{"formula": "CaSeO₂", "sg": "P3", "case": "element: Se", "xc": "r2SCAN, with a core hole", "average Se 3d5/2 binding energy (core-hole method) [eV]": 56.07, "site-to-site spread in Se 3d5/2 binding energy (max − min) [eV]": 5.62}